First-principles data

SiO₂ (amorphous, F coverage 4.1 nm⁻²), etch step (*O)2SiF2 + H2O(g) → (*O)SiF2(OH) + *OH (H2O breaking the Si-O back bond; once the site has reacted with 1 HF), at the Si that starts bonded to F at 1.56, F at 1.57, O at 1.60 and O at 1.60 Å, whose 1.60 Å bond breaks, 1.45 nm² cell by HSE06-D3(BJ)//r²SCAN+rVV10 with a CCSD(T) cluster correction (remark: r2SCAN+rVV10 missed its lab check on barriers; one patch of a glass that a learned potential made; one site of one small amorphous model; the surface is metastable, as it has a lower form) -> ΔE‡ relative to the adsorbed reactants 1.33 eV, saddle-point energy relative to the separated-reactant asymptote 0.94 eV, backward activation energy Ea,b 1.24 eV
a-Si₃N₄ (4.3 F nm⁻², 4.3 NH nm⁻²), etch step (*N)SiF3 + HF(g) + HF(g) → *NH + HF(g) + SiF4(g) (HF breaking the last Si-N back bond, with a second HF as the proton's relay; once the site has reacted with 2 HF), at the Si that starts bonded to F at 1.57, F at 1.57, F at 1.58 and N at 1.68 Å, whose 1.68 Å bond breaks, 1.16 nm² cell by rev-vdW-DF2//r²SCAN+rVV10 (remark: r2SCAN+rVV10 missed its lab check on barriers; a higher saddle may lie on the way; a proton is already shared or passed in the adsorbed state; its edge-sharing tetrahedra may be unusually reactive; one patch of a glass that a learned potential made; one site of one small amorphous model; the reference surface relaxed to a lower form; the surface is metastable, as it has a lower form) -> ΔE‡ relative to the adsorbed reactants 1.43 eV